Calculated properties

According to r2SCAN+SOC, silicon-site palladium (Pd_Si) in K2NiF4-type Ca₂SiO₄ (1 out of 5) (remark: doubtful: it includes the strain energy of another functional's geometry) has a substitutional energy of 8.33 eV. According to MACE-MPA-0 (machine-learned potential), platinum-site lithium (Li_Pt) in L1₁-ordered PtCu (1 out of 16) has a substitutional energy of -0.25 eV. According to HSE06, Zn substituting for Mo in Mo3Ir (space group Pm-3n) (1 in 24) (remark: doubtful: the cells may differ in a second way, such as a distortion that only some of them made, so their differences needn't come from the stated change) has a substitutional energy of -0.13 eV. According to r2SCAN, phosphorus-site silicon (Si_P) in Ag1 In3 P2 Se2 (space group No. 115) (1 out of 8) has a substitutional energy of 1.66 eV. At the HSE06 level, Hg substituting for Al in SrTiPt2Al (space group I-4m2) (1 in 5) shows a substitutional energy of 1.36 eV. At the HSE06 level, gallium-site lead (Pb_Ga) in spinel ZnGa₂O₄ (1 out of 8) (remark: doubtful: it includes the strain energy of another functional's geometry) shows a substitutional energy of 5.22 eV. According to PBEsol, cadmium-site bismuth (Bi_Cd) (4-fold site) in As3 Cd4 Na1 (space group No. 166) (1 out of 16) has a substitutional energy of 1.06 eV. At the HSE06 level, Ga substituting for Zn (site 1 of 3) in Ba2PdZn4Ge3 (space group C222) (1 in 12) (remark: doubtful: it includes the strain energy of another functional's geometry) shows a substitutional energy of -0.06 eV. According to PBEsol, vanadium-site hafnium (Hf_V) in a sheet of Br6 Cd1 V2 (1 out of 10) has a substitutional energy of -0.40 eV. At the SCAN+rVV10 level, selenium-site silicon (Si_Se) (site 1 of 2) in 4Hb-TaSe₂ (1 out of 24) (remark: doubtful: it includes the strain energy of another functional's geometry) shows a substitutional energy of 2.40 eV. According to BLYP, indium-site cadmium (Cd_In) in L12 Ni₃In (1 out of 8) (remark: doubtful: it includes the strain energy of another functional's geometry) has a substitutional energy of 0.31 eV. At the PBEsol level, silicon-site palladium (Pd_Si) in Ti₃C₂Si MAX phase (1 out of 8) shows a substitutional energy of 0.98 eV.